Computed values

With HSE, we obtain for InCrO3 in R-3 a calculated bandgap energy of 3.49 eV.

With HSE, we obtain for Ag3InF6 in R-3c a calculated bandgap energy of 2.85 eV.

Calculations on Ag2FeGeS4 in I-4 with HSE yield a calculated bandgap energy of 2.17 eV.

With HSE, we obtain for LiSrLaS3 in Pnma a calculated bandgap energy of 2.81 eV.

Calculations on MgAu6Zn2 in P-3m1 with r²SCAN yield a calculated bandgap energy of 0.00 eV.

Calculations on Ca3Y3ScS8 in R-3m with HSE yield a calculated bandgap energy of 0.00 eV.

Calculations on Co4InS8 in F-43m with HSE yield a calculated bandgap energy of 0.00 eV.

Calculations on Y5Au2Sn in I4/mcm with r²SCAN yield a calculated bandgap energy of 0.00 eV.